Task: estimate the DFT (PBE) result for PtBi2 (space group P31m, no. 157) (+2.4% biaxial strain parallel to (0001), zero out-of-plane strain) (remark: doubtful).
Answer: energy relative to the unstrained structure 11.33 meV per atom

Task: estimate the DFT (PBE) result for zinc-blende GaAs (space group F-43m) (+1.6% uniaxial strain along [110]).
Answer: energy relative to the unstrained structure 1.859 meV per atom and σ (uniaxial, tension positive) 1.541 GPa

Task: estimate the SevenNet-l3i5 (machine-learned potential) result for Li2CaGeO4 (space group I-42m, no. 121) (ε_biax = -1% in the (001) plane).
Answer: energy relative to the unstrained structure 0.914 meV per atom and average in-plane stress (tensile positive) -1.256 GPa

Task: estimate the DFT (PBE) result for BaSrTi2O6 (space group Amm2, no. 38) (-1.5% uniaxial deformation along [001]).
Answer: energy relative to the unstrained structure 0.614 meV per atom and σ (uniaxial, tension positive) -0.876 GPa

Q: What does MACE-MPA-0 (machine-learned potential) give for ordered Ta0.5Nb0.5Al3 (space group P4/mmm, no. 123) (ε_biax = -0.5% in the (001) plane)?
A: The energy relative to the unstrained structure is 0.949 meV per atom and the average in-plane stress (tensile positive) is -2.004 GPa.

Task: estimate the PET-MAD-S 1.6 (machine-learned potential) result for ordered Hf0.75Zr0.25O2 (space group I-42m, no. 121) (+3% uniaxial deformation along [001]).
Answer: energy relative to the unstrained structure 8.708 meV per atom and σ (uniaxial, tension positive) 7.832 GPa

Q: What does DFT (LDA) give for ZrSiS (space group P4/nmm, no. 129) (+1% biaxial strain parallel to (001), zero out-of-plane strain)?
A: The energy relative to the unstrained structure is 3.274 meV per atom and the average in-plane stress (tensile positive) is 3.454 GPa.

Task: estimate the SevenNet-0 (machine-learned potential) result for CoNi2Si6 (space group P-3m1, no. 164) (-1.2% uniaxial deformation along [0001]).
Answer: energy relative to the unstrained structure 0.610 meV per atom and σ (uniaxial, tension positive) -1.120 GPa

Task: estimate the PBE+D3(BJ) result for matlockite-type BaFCl (space group P4/nmm, no. 129) (+2.4% biaxial strain parallel to (001), zero out-of-plane strain).
Answer: energy relative to the unstrained structure 7.735 meV per atom and average in-plane stress (tensile positive) 2.038 GPa

Q: What does SevenNet-0 (machine-learned potential) give for LiAg2H6 (space group P321) (+3% biaxial strain in the (10-10) plane, other dimensions held)?
A: The energy relative to the unstrained structure is 5.563 meV per atom and the average in-plane stress (tensile positive) is 3.981 GPa.

Q: What does rigid-ion Morse (force field) give for BaSrZr2O6 (space group P4/mmm, no. 123) (ε_biax = +2% in the (001) plane)?
A: The energy relative to the unstrained structure is 14.54 meV per atom and the average in-plane stress (tensile positive) is 7.573 GPa.

Task: estimate the SevenNet-l3i5 (machine-learned potential) result for a two-dimensional structure of ordered W0.5Mo0.5S2 (biaxial strain ε∥ = +3%).
Answer: energy relative to the unstrained structure 25.68 meV per atom and mean in-plane stress (σxx + σyy)/2 (negative in compression) 4.409 N/m

Q: What does PET-OMat-S (machine-learned potential) give for MgCdNF (space group P3m1, no. 156) (+3% biaxial strain parallel to (0001), zero out-of-plane strain)?
A: The energy relative to the unstrained structure is 13.78 meV per atom and the average in-plane stress (tensile positive) is 4.273 GPa.

Q: What does DFT (r2SCAN) give for Bi2Ru2O7 (space group Fd-3m, no. 227) (ε_biax = -1% in the (110) plane)?
A: The energy relative to the unstrained structure is 3.097 meV per atom and the average in-plane stress (tensile positive) is -3.784 GPa.

Q: What does DFT (r2SCAN) give for a two-dimensional structure of SnMgO2 (biaxial strain ε∥ = -2%)?
A: The energy relative to the unstrained structure is 4.007 meV per atom and the mean in-plane stress (σxx + σyy)/2 (negative in compression) is -2.043 N/m.

Q: What does GFN1-xTB (tight binding) give for cubic InN (-3% biaxial strain parallel to (001), zero out-of-plane strain)?
A: The energy relative to the unstrained structure is 17.94 meV per atom and the average in-plane stress (tensile positive) is -5.895 GPa.

Task: estimate the DFT (PBE) result for InGa2AlP4 (space group Pm, no. 6) (ε_biax = +1% in the (010) plane).
Answer: energy relative to the unstrained structure 1.995 meV per atom and average in-plane stress (tensile positive) 1.529 GPa

Task: estimate the Stillinger-Weber (force field) result for CdZn5S6 (space group P3m1, no. 156) (ε_biax = +3% in the (0001) plane).
Answer: energy relative to the unstrained structure 15.56 meV per atom and average in-plane stress (tensile positive) 4.186 GPa

Q: What does DFT (PBE) give for Si2GeO6 (space group C222, no. 21) (ε_biax = -1.6% in the (001) plane)?
A: The energy relative to the unstrained structure is 2.969 meV per atom and the average in-plane stress (tensile positive) is -1.878 GPa.

Task: estimate the CHGNet 0.3.0 (machine-learned potential) result for PbTe (space group P63/mmc, no. 194) (-4.5% biaxial strain parallel to (0001), zero out-of-plane strain).
Answer: energy relative to the unstrained structure 35.36 meV per atom and average in-plane stress (tensile positive) -3.910 GPa

Q: What does SevenNet-l3i5 (machine-learned potential) give for cubic SrTiO3 (space group Pm-3m) (+3% uniaxial strain along [111], other dimensions held)?
A: The energy relative to the unstrained structure is 9.787 meV per atom and the σ (uniaxial, tension positive) is 8.346 GPa.

Q: What does optB88-vdW give for V2WMoS8 (space group Pmm2, no. 25) (ε_biax = +3% in the (010) plane)?
A: The energy relative to the unstrained structure is 24.02 meV per atom and the average in-plane stress (tensile positive) is 6.839 GPa.

Q: What does PET-OMat-S (machine-learned potential) give for GeSiO4 (space group I-4) (+2.4% biaxial strain in the (110) plane)?
A: The energy relative to the unstrained structure is 4.286 meV per atom and the average in-plane stress (tensile positive) is 1.738 GPa.

Task: estimate the PET-OMat-S (machine-learned potential) result for Sc3InN4 (space group Cmmm) (-1.2% biaxial strain in the (001) plane).
Answer: energy relative to the unstrained structure 4.450 meV per atom and average in-plane stress (tensile positive) -5.040 GPa